First-principles data

We ran HSE06 on CaPdAuP2 (I-4m2) and found that its density of states within about 0.2 eV of the Fermi level is 0.189 states/eV per atom.